Calculated properties

the gas-phase reaction Ti(tBu)(OMe)3 → TiH(OMe)3 + Me2C=CH2
functional: r2SCAN-D4//PBE0-D3(BJ)
remark: not checked against measurements
HTS − H_reactants at 298 K, single step: 143.2 kJ mol⁻¹

BCl3 + CH3 → BCl2 + CH3Cl (abstraction, gas phase)
functional: r2SCAN-D4//ωB97X-D3(BJ)
remark: the same calculation in ωB97M-V missed its lab check on activation energies; the saddle lies below the separated products
ΔH‡ (298 K, doublet path, vs. separated reactants): 125.6 kJ mol⁻¹